Calculations on černýite (Cu₂CdSnS₄) with HSE06 yield a calculated gap between filled and empty levels of 1.072 eV.
Calculations on oxygen-site nitrogen (next to 1 Hf and 2 Sn) in HfSnO₄ (Cmmm, No. 65) (1 out of 16) with HSE06 yield a calculated gap between filled and empty levels of 2.986 eV, a net spin moment of the cell of 1 μB and a largest spin moment on one atom of 0.605 μB.